Calculated properties

[PBEsol] MgHfAs (Fmmm, #69): electronic DOS in a window of about ±0.4 eV centered on the Fermi energy = 0.399 states/eV per atom, Voigt–Reuss–Hill shear modulus = 46.42 GPa, E_VRH = 118.1 GPa, νH = 0.272, longitudinal sound velocity vl (polycrystalline) = 4.358 km/s, transverse acoustic velocity vT in polycrystalline form = 2.438 km/s